LaScPt2Al (I-4m2, No. 119) / r2SCAN meta-GGA / unscreened Drude plasma frequency ħω_p: 3.65 eV / lowest bare plasma energy over all polarisations: 2.47 eV / lowest plasmon excitation energy: 13.15 eV / quasi-static Q_LSPR (−ε1/ε2) at 633 nm: 0.18 / solar absorptance of an opaque sample: 43 % / VLT (10 nm film): 36 %